Within DFT-PBEsol, Al4GaN2As3 (I-4m2) is found to have a G_H of 46.86 GPa, a Hill-averaged Young's modulus of 121.7 GPa, an elastic stiffness coefficient c11 of 167.6 GPa, an elastic stiffness coefficient c12 of 76.22 GPa, an elastic stiffness coefficient c13 of 81.09 GPa and an elastic stiffness coefficient c33 of 113.3 GPa.
VK3S2Se2 (Cmm2) was studied in SevenNet-0 (machine-learned potential), where its G_H equals 1.43 GPa, its Hill-averaged Young's modulus equals 3.98 GPa, its polycrystalline Poisson's ratio ν (Hill average) equals 0.390, its longitudinal sound speed in the polycrystalline material equals 2.422 km s⁻¹, its transverse sound velocity v_t of the polycrystalline aggregate equals 1.030 km s⁻¹ and its elastic Debye temperature θ_D equals 88.56 K.
Within DFT-PBEsol, GaInBP3 (P3m1) is found to have a G_H of 46.40 GPa, a Hill-averaged Young's modulus of 118.4 GPa, an elastic stiffness coefficient c11 of 136.8 GPa, an elastic stiffness coefficient c12 of 57.39 GPa and an elastic stiffness coefficient c13 of 49.19 GPa.
Within SevenNet-l3i5 (machine-learned potential), BaEu4Li (P4/mmm) is found to have a G_H of 5.66 GPa, a Hill-averaged Young's modulus of 14.12 GPa, an elastic stiffness coefficient c11 of 18.07 GPa, an elastic stiffness coefficient c12 of 2.15 GPa, an elastic stiffness coefficient c13 of 7.60 GPa and an elastic stiffness coefficient c33 of 13.30 GPa.
Within PET-OMat-S (machine-learned potential), the yttrium iron gallium carbide YFe2Ga2C (P4/mmm) is found to have a G_H of 105.0 GPa, a Hill-averaged Young's modulus of 255.4 GPa, an elastic stiffness coefficient c11 of 315.8 GPa, an elastic stiffness coefficient c12 of 80.99 GPa, an elastic stiffness coefficient c13 of 86.41 GPa and an elastic stiffness coefficient c33 of 225.0 GPa.
SnCdLi2SeSTe2 (Cm) was studied in DFT-PBEsol, where its G_H equals 12.12 GPa, its Hill-averaged Young's modulus equals 32.17 GPa, its polycrystalline Poisson's ratio ν (Hill average) equals 0.327, its longitudinal sound speed in the polycrystalline material equals 3.200 km s⁻¹ and its transverse sound velocity v_t of the polycrystalline aggregate equals 1.621 km s⁻¹.
the zinc molybdenum sulfide ZnMoS4 (P2/c) was studied in PET-MAD-S 1.6 (machine-learned potential), where its G_H equals 14.85 GPa, its Hill-averaged Young's modulus equals 37.91 GPa, its polycrystalline Poisson's ratio ν (Hill average) equals 0.277, its longitudinal sound speed in the polycrystalline material equals 3.567 km s⁻¹, its transverse sound velocity v_t of the polycrystalline aggregate equals 1.982 km s⁻¹ and its elastic Debye temperature θ_D equals 237.4 K.
intermetallic CuSnBi (F-43m) was studied in PET-OMat-S (machine-learned potential), where its G_H equals 5.90 GPa, its Hill-averaged Young's modulus equals 17.11 GPa, its elastic stiffness coefficient c11 equals 92.35 GPa, its elastic stiffness coefficient c12 equals 38.25 GPa, its elastic stiffness coefficient c44 equals 0.44 GPa and its polycrystalline Poisson's ratio ν (Hill average) equals 0.449.